First-principles data

Formula	Case	Functional	Remark	Initial-state zinc 1s core-electron binding energy minus its mean value in the film without defects [eV]	Initial-state Zn 1s core-level shift (CLS) from the same atom's binding energy in the pristine structure [eV]
amorphous In-Zn oxide (In:Zn = 1:2)	Zn atom (bonded to 4 O; 3.53 Å from the defect) at interstitial H (charge -1; as a hydroxyl; nearest metals Zn at 2.4 Å, Zn at 2.5 Å, Zn at 2.5 Å, Zn at 2.5 Å and In at 3.1 Å)	r2SCAN	not checked against measurements; a learned potential made the glass; it may ionize in a larger cell; metals trap two of the electrons, and in HSE06 such forms are almost never as stable as charge +1; includes a lasting rearrangement of the glass; without the cell's charged background, about 0.2 eV higher per unit of positive charge; with the core hole its sign may differ	-0.11	0.09
amorphous In-Zn-O with In:Zn = 1:3	Zn atom (neighbours O at 1.87, 1.87 and 1.90 Å; nearest metal Zn at 2.74 Å; 3.6 Å from the defect) at interstitial H (charge +1; as a hydroxyl; nearest metals Zn at 2.4 Å, Zn at 2.5 Å, In at 2.6 Å, In at 2.9 Å and Zn at 2.9 Å)	r2SCAN	not checked against measurements; a learned potential made the glass; includes a lasting rearrangement of the glass; without the cell's charged background, about 0.2 eV higher per unit of positive charge; with the core hole its sign may differ	0.75	0.65
amorphous Ga-Zn-O with Ga:Zn = 1:5	Zn atom (bonded to 4 O; 3.07 Å from the defect) at interstitial H (charge -1; as a hydroxyl; nearest metals Zn at 2.2 Å, Zn at 2.4 Å, Zn at 2.4 Å, Zn at 2.4 Å and Zn at 2.8 Å)	r2SCAN	not checked against measurements; a learned potential made the glass; it may ionize in a larger cell; metals trap two of the electrons, and in HSE06 such forms are almost never as stable as charge +1; includes a lasting rearrangement of the glass; without the cell's charged background, about 0.2 eV higher per unit of positive charge; with the core hole its sign may differ	-0.18	-0.25
amorphous In-Ga-Zn oxide (In:Ga:Zn = 1:3:6)	Zn atom (bonded to 4 O; 2.62 Å from the defect) at an O vacancy holding one H (charge -1; as H on metal; the missing O was bonded to 1 Ga and 3 Zn; nearest metals Zn at 1.5 Å, Ga at 1.7 Å, Zn at 2.0 Å, Zn at 2.3 Å and Ga at 3.5 Å)	r2SCAN	not checked against measurements; a learned potential made the glass; metals trap two of the electrons, and in HSE06 such forms are almost never as stable as charge +1; without the cell's charged background, about 0.2 eV higher per unit of positive charge; with the core hole its sign may differ	0.35	-0.02